formula  symmetry  case  theory  result  measured
C12F12  P63/m  -  r²SCAN+rVV10  compression modulus 14 GPa  -
Fe5Ga  Cmmm  C interstitial  r2SCAN  C binding energy (one added atom) -0.88 eV; relaxation volume of one C interstitial 6.1 Å³; M_tot(host cell + one C atom) − M_tot(host cell) -1.92 Bohr magnetons  -
K3Ni2O4  Cmcm  (10-1) facet  r²SCAN+U+rVV10  ionization potential 2.10 eV  -
alpha-tantalum hemicarbide  -  neutral C-site vacancy  r2SCAN  vacancy-induced Δμ_tot 0.00 Bohr magnetons  -
Ta4BTe8  Pbam  F interstitial  r²SCAN+rVV10  F binding energy (one added atom) 2.28 eV; relaxation volume of one F interstitial 2.3 Å³; M_tot(host cell + one F atom) − M_tot(host cell) 0.00 Bohr magnetons  -
CsCuO  I4/mmm  -  r²SCAN+rVV10  calculated E_gap 1.20 eV  -
silver zinc phosphate  P21/c  -  r²SCAN+U, scaled to measurement  r²SCAN+U emission energy E_em of Mn²⁺ 2.27 eV  -
Pd13B2  P-1  -  r2SCAN  total magnetic moment per atom 0.00 Bohr magnetons per atom  -
Sc16Al47Si  I4/mmm  -  r2SCAN  shear elastic modulus 78 GPa; E 183 GPa  -
Ir3S8  R-3  (11-20) facet  r²SCAN+rVV10  surface formation energy 1.21 J/m^2  -
verbeekite (palladium diselenide)  -  compare: elements  PBEsol  PBEsol band gap 0.00 eV  PdSe2 (Pbca): band gap = 0.4 eV (thermal gap)
Y5AsSe4  Immm  -  r²SCAN+rVV10  enthalpy of formation -2.03 eV atom⁻¹  -
PbSn3  P-4m2  (111) facet  r²SCAN+rVV10  surface formation energy 0.64 J/m^2  -
β-tin germanium  -  -  r²SCAN+rVV10  total magnetic moment per atom 0.00 Bohr magnetons per atom  -
TlSc4S3  P63/mmc  -  r2SCAN  density 5.14 g/cm³; energy above the lowest-energy combination of other phases 3 meV per atom; E_coh 5.08 eV atom⁻¹; electronic DOS g(E_F) 0.52 per eV per atom  -
BeGeAsP  Cc  -  r²SCAN+rVV10  density 4.22 g/cm³; energy above the lowest-energy combination of other phases 3 meV per atom; E_coh 3.93 eV atom⁻¹  -